The (100) face of NiFe₂As (space group No. 139) (7.0 Å slab) was studied in HSE06 (remark: doubtful: the cells may be in different spin or electronic states, so their differences needn't come from the stated change), where its work function equals 4.3 eV.
Within r2SCAN+SOC, the (001) face of Pd₄W (space group No. 87) (3.8 Å slab) is found to have a work function of 5.0 eV.
The (001) face of AlW₄Se₈ (space group No. 216) (5.1 Å slab) was studied in HSE06, where its work function equals 4.5 eV.
The (100) face of TaHf₄N₄ (space group No. 87) (14.0 Å slab) was studied in r²SCAN, where its work function equals 2.7 eV.
Within HSE06, the (100) face of InCu₂Rh (space group No. 119) (7.8 Å slab) is found to have a work function of 4.3 eV.
The (110) face of AlRhRuNb (space group No. 99) (6.3 Å slab) was studied in PBEsol, where its work function equals 4.6 eV.
The (112̄0) face of AlAuNb (space group No. 187) (13.1 Å slab) was studied in MS-B86bl, where its work function equals 4.5 eV.
A (001)-oriented film of GaInZn (slab thickness of about 12 Å, indexed in the ordered cell, Ga atoms nearest the surface replaced with Pb) was studied in HSE03, where its work function equals 3.9 eV.
Within r2SCAN+SOC, the (010) face of NbMo₂TiC₄ (space group No. 12) (7.7 Å slab) is found to have a work function of 3.9 eV.
The (101) face of MnSrSb₂ (space group No. 129) (12.2 Å slab) was studied in HSEsol (remark: not the ground state; doubtful), where its work function equals 4.4 eV.
The (11-20) surface of Zr4RuAlC2 (space group P-6m2) (4.9 Å film) was studied in r²SCAN, where its work function equals 3.4 eV.
Within PBEsol, a (0001)-oriented film of Co₉Nb₂Ta (slab thickness of about 12 Å, indexed in the ordered cell, Co atoms nearest the surface replaced with Ir) is found to have a work function of 5.2 eV.
The (100) face of Sn₂AgLa₈ (space group No. 12) (9.4 Å slab) was studied in BEEF-vdW, where its work function equals 3.3 eV.
The (110) face of ordered Hf₀.₂Zr₀.₈Zn (space group No. 123) (7.0 Å slab) was studied in r²SCAN, where its work function equals 4.2 eV.
Within r2SCAN-L, the (010) face of IrTi (space group No. 63) (12.2 Å slab) is found to have a work function of 4.3 eV.
The (110) face of Cu₄Pt₅W (space group No. 123) (5.9 Å slab) was studied in HISS, where its work function equals 5.2 eV.
The (112̄0) face of β-USi₂ (10.0 Å slab) was studied in HSE06 (remark: doubtful), where its work function equals 3.8 eV. As measured, USi2 (phase not stated) has a work function of 3 eV (thermionic emission).
Within r2SCAN+rVV10, the (110) face of Ga₄CuCo₅ (space group No. 123) (8.0 Å slab) is found to have a work function of 4.6 eV.
Within r²SCAN, the (010) face of Rh₂CaB₂ (space group No. 70) (4.6 Å slab) is found to have a work function of 4.2 eV.
An isolated sheet of Ga₂MnS₄ (space group No. 160) (thickness of 2 layers) was studied in r²SCAN (remark: doubtful), where its work function equals 6.1 eV.
Within HSE06, the (11-20) surface of Zr3Ta2AlC2 (space group P3m1) (7.9 Å film) is found to have a work function of 3.2 eV.
The (101) face of Ni₃Fe₂Mn (space group No. 123) (7.2 Å slab) was studied in HSE06 (remark: doubtful), where its work function equals 4.1 eV.
Within r²SCAN, the (100) face of CuTaTi (space group No. 129) (6.4 Å slab) is found to have a work function of 3.6 eV.
The (101̄1) face of Y₄SeS₂ (space group No. 166) (10.0 Å slab) was studied in r²SCAN, where its work function equals 3.4 eV.